Calculated properties

Crystal  Symmetry  System  Functional  Work function [eV]
Si2Te  Cmcm  (010) surface  r2SCAN  4.13
Ga8GeO14  Pmc21  (010) surface  r2SCAN  5.80